{"compound": "diamond cubic Si", "space_group": "Fd-3m", "system": "B on Si's site next to In on Si's site, charge -1, spin 1/2, about C3v symmetry, nucleus: Si with 4 Si at 2.36 to 2.39 Å, 3.54 Å from the atom with the most spin, mean of 3 alike", "method": "HSE06 hybrid DFT", "Voronoi atomic spin population ρ [electrons]": 0.048, "N_s↑ − N_s↓ in the atom's PAW sphere [electrons]": 0.004, "site-projected net spin of p character (PAW sphere) [electrons]": 0.020, "d-orbital spin population in the atom's PAW sphere [electrons]": 0.001}